Simulation summary

| Formula | Case | Method | Remark | s-orbital spin population in the atom's PAW sphere [electrons] |
|---|---|---|---|---|
| amorphous InGaZnO4 of low density (5.53 g/cm³) | H atom (neighbours Ga at 1.58 Å (which has 3 O), In at 2.13 Å (4 O); nearest O at 2.59 and 2.79 Å) at an O vacancy holding one H (charge 0; as H on metal; the missing O was bonded to 1 In and 2 Ga; nearest metals Ga at 1.7 Å, In at 2.3 Å, Ga at 2.5 Å, Ga at 3.5 Å and Zn at 3.6 Å) | r2SCAN meta-GGA | a learned potential made the glass; it may ionize in a larger cell; this form is never the stable one in HSE06 | 0.014 |